DFT results

Task: estimate the r²SCAN ΔSCF result for As on the O site in alpha-Al₂O₃ [R3̄c] (charge -1, atom: Al with 5 O at 1.79 to 2.21 Å and 1 As at 2.13 Å, 2.1 Å from the defect) (remark: such values missed their lab check, which had only other elements).
Answer: core-level Al 2p binding-energy shift (relative to the perfect crystal) -1.52 eV, initial-state part of the Al 2p shift (relative to the perfect crystal) -1.12 eV and final-state (screening) part of the Al 2p shift (relative to the perfect crystal) -0.40 eV